PBEsol ΔSCF on r2SCAN geometries run on metal-insulator-metal stack (amorphous SiO2, TiN(001) electrodes, O excess of 1.7 atoms/nm²), Ti atom (bonded to 1 O at 1.92 Å and 4 N at 1.99 to 2.33 Å; 2.3 Å from the defect's centre; 0.3 Å outside the electrode's outer plane) at an N vacancy (in the electrode's outer plane) in a stack (remark: atoms' shifts narrowly missed their lab check; one small model of the interface) finished: Ti 2p chemical shift relative to the same atom in the absence of the defect = -0.25 eV, initial-state contribution to the Ti 2p core-level shift relative to the same atom without the defect = -0.28 eV, ΔEB^final(Ti 2p), screening term only, vs. the same atom without the defect = 0.03 eV